Computed values

With DFT (PBE), we obtain for Cu₃Fe₂Pt₂ (I4/mmm, no. 139) (on the lattice of Fe2Pt2Ni3) a DOS within ~0.2 eV of EF of 0.560 states/eV per atom, a spin polarization around the Fermi energy of -32.68 % and a largest single-site spin moment (m_max) of 2.729 μB.
Calculations on AgAsClNi (R3m, no. 160) with LDA (VWN) yield a DOS within ~0.2 eV of EF of 0.653 states/eV per atom and an average electron speed at the Fermi level of 2.894 10⁵ m/s.